Q: What does r²SCAN give for LiPN2 in I-42d?
A: The avg. Bader charge (Li) is 0.89 e, the avg. Bader charge (P) is 3.61 e and the avg. Bader charge (N) is -2.25 e.